We ran DFT-r2SCAN on an O atom (of a hydroxyl; neighbours Ga at 1.81 Å (which has 4 O), Ga at 2.06 Å (4 O); H at 0.981 Å; 0.98 Å from the defect) at interstitial H (charge -1; as a hydroxyl; nearest metals Ga at 2.4 Å, Ga at 2.5 Å, Ga at 2.7 Å, Ga at 2.8 Å and In at 3.2 Å) in amorphous indium-gallium oxide (1:2 In:Ga) (remark: not checked against measurements; a learned potential made the glass; it may ionize in a larger cell; metals trap two of the electrons, and in HSE06 such forms are almost never as stable as charge +1; without the cell's charged background, about 0.2 eV higher per unit of positive charge; with the core hole its sign may differ) and found that its initial-state O 1s binding energy relative to the average for oxygen in the defect-free film is 0.18 eV and its initial-state O 1s core-level binding energy shift relative to the same atom in the defect-free structure is -0.30 eV.